Simulation summary

When Cd2HgS6Zn3 [Pm] is calculated with PBEsol, the average distance from Cd to its 4 nearest neighbors is 2.512 Å and the average distance from Zn to its 4 nearest neighbors is 2.339 Å.